Computed values

Pt2Al (space group Fm-3m), Ir substituting for Pt, 1 in 16 by GGA-PBEsol -> electronic density of states near the Fermi level (within about 0.4 eV) 0.341 states/eV per atom
FeRuCaP2 (space group I-4m2, no. 119) by HSE12s -> electronic density of states near the Fermi level (within about 0.4 eV) 0.268 states/eV per atom
Ni3RuY2Si4 (space group P-4m2, no. 115), Ag at the Ni position (Ag_Ni) (4-fold site), 1-in-12 replacement by HSE -> electronic density of states near the Fermi level (within about 0.4 eV) 0.280 states/eV per atom
Ga4Ru3FeIn4 (space group Imm2, no. 44) by r²SCAN -> electronic density of states near the Fermi level (within about 0.4 eV) 0.437 states/eV per atom, spin polarisation near the Fermi level 2.42 %, largest atomic spin magnetic moment 2.097 μB
Mo2W3Nb2 (space group R-3m, no. 166), neutral vacant Nb site (Va_Nb), cell size N_atoms = 28 by r2SCAN-L -> electronic density of states near the Fermi level (within about 0.4 eV) 0.586 states/eV per atom
B19′ TiNi by vdW-DF3-opt2 -> electronic density of states near the Fermi level (within about 0.4 eV) 0.917 states/eV per atom
Ca2Au2PSb (space group P3m1), Te substituting for Sb, 1 in 9 by r²SCAN (remark: doubtful) -> electronic density of states near the Fermi level (within about 0.4 eV) 0.241 states/eV per atom
ZrTiPd2 (space group P4/mmm) by r²SCAN -> electronic density of states near the Fermi level (within about 0.4 eV) 0.955 states/eV per atom
Fe2Ir5Rh5 (space group P-1), neutral Ir vacancy (next to 3 Fe, 3 Ir and 6 Rh), 36-atom cell by LDA (remark: not the ground state) -> electronic density of states near the Fermi level (within about 0.4 eV) 1.171 states/eV per atom, spin polarisation near the Fermi level 3.80 %, total spin moment m_s of the cell 14.09 μB, largest atomic spin magnetic moment 2.501 μB
In8RhSc2 (space group P4/mmm, no. 123), neutral vacant In site (Va_In) (site 2 of 3), cell size N_atoms = 33 by r²SCAN -> electronic density of states near the Fermi level (within about 0.4 eV) 0.388 states/eV per atom
Al2CoTa (space group P4/mmm, no. 123), neutral vacant Co site (Va_Co), cell size N_atoms = 32 by optB88-vdW -> electronic density of states near the Fermi level (within about 0.4 eV) 0.428 states/eV per atom
LaB4C4 (space group P-6m2, no. 187) by GGA-PBEsol -> electronic density of states near the Fermi level (within about 0.4 eV) 0.335 states/eV per atom, highest phonon frequency at q = 0 for the cell used in the calculation 1129 cm^-1
YSc5S6 (space group C2/m), neutral N interstitial, 36-atom cell by GGA-PBEsol -> electronic density of states near the Fermi level (within about 0.4 eV) 0.460 states/eV per atom
Al4PtPd11 (space group Amm2, no. 38) by GGA-PBEsol -> electronic density of states near the Fermi level (within about 0.4 eV) 0.621 states/eV per atom, enthalpy of mixing ΔH_mix from the P4/mbm end members Pt3Al and Pd3Al -3.005 meV/atom
AlZn8Sc3 (space group R3m, no. 160), Sn at the Al position (Sn_Al), 1-in-4 replacement by r2SCAN+SOC -> electronic density of states near the Fermi level (within about 0.4 eV) 0.631 states/eV per atom
In3Cu8Mg (space group P3m1, no. 156) by vdW-DF-cx -> electronic density of states near the Fermi level (within about 0.4 eV) 0.269 states/eV per atom
IrFeYSi2 (space group I-4m2, no. 119) by LDA -> electronic density of states near the Fermi level (within about 0.4 eV) 0.553 states/eV per atom
Au7Pd5Ba (space group Imm2, no. 44) by GGA-PBEsol -> electronic density of states near the Fermi level (within about 0.4 eV) 0.505 states/eV per atom, arithmetic mean of the Voigt and Reuss shear moduli 36.86 GPa, polycrystalline Young's modulus (Hill) 101.4 GPa, Voigt-Reuss-Hill Poisson ratio ν_VRH 0.376
ZnCuHf (space group P-6m2, no. 187), neutral antisite Cu on the Hf sublattice (Cu_Hf), cell size N_atoms = 36 by r2SCAN+SOC -> electronic density of states near the Fermi level (within about 0.4 eV) 0.643 states/eV per atom
IrRuMo3W3 (space group R3, no. 146), Cu at the Ir position (Cu_Ir), 1-in-4 replacement by GGA-PBEsol -> electronic density of states near the Fermi level (within about 0.4 eV) 0.963 states/eV per atom
Fe2Ti2Ba2As4O (space group Fmmm, no. 69) by r2SCAN+SOC -> electronic density of states near the Fermi level (within about 0.4 eV) 0.609 states/eV per atom
WAs2 (space group C2/m), Ta substituting for W, 8.33% Ta by r²SCAN -> electronic density of states near the Fermi level (within about 0.4 eV) 0.390 states/eV per atom
CaAuBi (space group Cmc21) by SG4 (remark: doubtful: the average over energy may be far from the value at the Fermi level itself, and can even change the other way) -> electronic density of states near the Fermi level (within about 0.4 eV) 0.236 states/eV per atom
PtSn2TaSe8 (space group P3m1, no. 156) by rVV10 -> electronic density of states near the Fermi level (within about 0.4 eV) 0.288 states/eV per atom, arithmetic mean of the Voigt and Reuss shear moduli 20.63 GPa, polycrystalline Young's modulus (Hill) 52.74 GPa, C11 111.5 GPa, C12 34.42 GPa, C13 20.58 GPa
SrMgPtGa2 (space group C2), Ca substituting for Sr, 1 in 5 by r²SCAN -> electronic density of states near the Fermi level (within about 0.4 eV) 0.468 states/eV per atom
VZr6Sb2 (space group P31m, no. 157), Pb at the Sb position (Pb_Sb), 1-in-6 replacement by GGA-PBEsol -> electronic density of states near the Fermi level (within about 0.4 eV) 0.882 states/eV per atom
Co4Mo4VTi7 (space group Fd-3m, no. 227), widely separated impurity pair by LDA -> electronic density of states near the Fermi level (within about 0.4 eV) 0.872 states/eV per atom
YPt5Ga2 (space group Fmmm) by r²SCAN -> electronic density of states near the Fermi level (within about 0.4 eV) 0.243 states/eV per atom
IrTi3O (space group I4/mcm, no. 140), neutral H interstitial (H_i), cell size N_atoms = 30 by optPBE-vdW -> electronic density of states near the Fermi level (within about 0.4 eV) 0.847 states/eV per atom
NiIrScMg (space group F-43m, no. 216), Au at the Ir position (Au_Ir), 1-in-8 replacement by HSE -> electronic density of states near the Fermi level (within about 0.4 eV) 0.370 states/eV per atom
HfTi5C3 (space group C2/m), Mo substituting for Hf, 1 in 4 by r2SCAN+SOC -> electronic density of states near the Fermi level (within about 0.4 eV) 0.585 states/eV per atom
Ni2LiP2 (space group I4/mmm, no. 139), neutral vacant Ni site (Va_Ni), cell size N_atoms = 25 by r2SCAN+rVV10 -> electronic density of states near the Fermi level (within about 0.4 eV) 0.494 states/eV per atom